According to r²SCAN, the point defect Sb_Se in trigonal HfPtS₂Se₂ (space group P3̄m1) (1 in 8) has a M_tot per cell of 1 μ_B and a largest atomic spin magnetic moment of 0.282 μ_B.
At the PBEsol level, the point defect Ag_Sr in orthorhombic perovskite SrZrO₃ (space group Pnma) (1 in 8) shows a M_tot per cell of 1 μ_B and a largest atomic spin magnetic moment of 0.318 μ_B.
According to LDA, the point defect Al_Sn in tetragonal perovskite SnTiO₃ (space group P4mm) (25% Al) (remark: doubtful) has a M_tot per cell of 0.123 μ_B and a largest atomic spin magnetic moment of 0.030 μ_B.
According to rVV10, the point defect Ru_Tc in α-TcCl₃ (1 in 6) has a M_tot per cell of 1 μ_B and a largest atomic spin magnetic moment of 0.386 μ_B.